| formula | case | theory | remark | lower limit of log10 of the uptake-rate ratio Mo(110)/SiO2 at 150 °C | orders of magnitude by which uptake on Mo(110) is faster than on SiO2 at 150 °C, upper limit |
|---|---|---|---|---|---|
| bare Mo(110) versus amorphous SiO2 with 4.1 OH per nm² | initial uptake of Mo(C6H6)2 after the inhibitor acetic acid (100 Pa; a full layer wherever it stays), precursor at 10 Pa | transition-state theory on r2SCAN+rVV10 (no better than guessing on published processes) | this method missed its lab check on sticking probabilities; first steps on ideal surfaces, not a film's selectivity; one patch of a glass that a learned potential made; the limits are for a further step that takes 1 s or no time; the slab has a lower form; this approach missed its lab check on selectivity; uptake on SiO2 is rough | 3.9 | 21.1 |